O abstraction from N2O* forming N2* and O* on Ir(111) functionalized with 3.1 acac per nm², 1.61 nm² cell, acac: acetylacetonate
functional: harmonic transition-state theory on r2SCAN+rVV10//rev-vdW-DF2
remark: the same calculation in rev-vdW-DF2 missed its lab check on clean surfaces' barriers; the layer rearranges into a lower form than its reference; the layer has a lower arrangement that the search missed; the search may have missed a lower arrangement of the layer
log10 k_b (s⁻¹ per site, unit coverages) at 300 °C: -2.2